r2SCAN+rVV10 predicts that a short-circuited W(110)/Hf0.5Zr0.5O2(001)/W(110) capacitor with a polar Pca2_1 film (8 cation planes thick, ordered alloy, bcc W strained to fit the film, abrupt single-domain model, polarization counted from cubic fluorite, with Nb in place of all the outermost cations and 1/2 O added for each outermost cation at its top interface, polarized away from the top interface, planes counted from the interface that the polarization points away from) (remark: not checked against measurements) has a mean cation Bader charge in cation plane 1 of 2.40 e, a mean cation Bader charge in cation plane 2 of 2.67 e, a mean cation Bader charge in cation plane 3 of 2.67 e, a mean cation Bader charge in cation plane 4 of 2.67 e, a mean cation Bader charge in cation plane 5 of 2.67 e and a mean cation Bader charge in cation plane 6 of 2.67 e. r2SCAN+rVV10 predicts that a shorted capacitor of polar (Pca21) Hf0.5Zr0.5O2 (001) between Ti-ended TiN(111) electrodes (8 cation planes thick, ordered alloy, rock-salt TiN strained to fit the film, abrupt single-domain model, polarization counted from cubic fluorite, with 1/2 O added for each outermost cation at its top interface, polarized away from the top interface, planes counted from the interface that the polarization points away from) (remark: not checked against measurements; the film became distorted at an interface) has a mean cation Bader charge in cation plane 1 of 2.51 e, a mean cation Bader charge in cation plane 2 of 2.67 e, a mean cation Bader charge in cation plane 3 of 2.67 e, a mean cation Bader charge in cation plane 4 of 2.67 e, a mean cation Bader charge in cation plane 5 of 2.67 e and a mean cation Bader charge in cation plane 6 of 2.63 e. r2SCAN+rVV10 predicts that a shorted capacitor of wurtzite Al0.67Sc0.33N (0001) between Mo(110) electrodes (6 cation planes thick, ordered alloy with zigzag chains of the rarer cation, bcc Mo strained to fit the film, abrupt single-domain model, planes counted from the interface that the polarization points away from) (remark: not checked against measurements) has a mean cation Bader charge in cation plane 1 of 2.18 e, a mean cation Bader charge in cation plane 2 of 2.23 e, a mean cation Bader charge in cation plane 3 of 2.23 e, a mean cation Bader charge in cation plane 4 of 2.22 e, a mean cation Bader charge in cation plane 5 of 2.22 e and a mean cation Bader charge in cation plane 6 of 2.03 e. r2SCAN+rVV10 gives tetragonal (P4mm) PbTiO3(001) sandwiched between short-circuited Cr(001) electrodes (17 cation planes thick, ending in PbO, bcc Cr strained to fit the film, abrupt single-domain model, planes counted from the interface that the polarization points away from) (remark: not checked against measurements) a mean cation Bader charge in cation plane 1 of 1.29 e, a mean cation Bader charge in cation plane 2 of 2.25 e, a mean cation Bader charge in cation plane 3 of 1.42 e, a mean cation Bader charge in cation plane 4 of 2.27 e, a mean cation Bader charge in cation plane 5 of 1.42 e and a mean cation Bader charge in cation plane 6 of 2.28 e.